{"formula": "(2×1)-reconstructed Si(100) surface with one Cl per dimer atom, of which 6.8 per nm² are then replaced with F", "case": "recoil ejection of SiF from the surface, kick along the outward normal to the group SiF as a whole, which has 3 Si-Si bonds to the surface and whose Si lies 1.51 Å below the highest atom, 1.18 nm² cell at 0 K", "xc": "r2SCAN meta-GGA", "mean length of its Si-Si bonds to the surface (before the kick) [Å]": 2.37, "Si-F bond length within the group (before the kick) [Å]": 1.61, "total Bader charge of the group (before the kick) [e]": -0.03}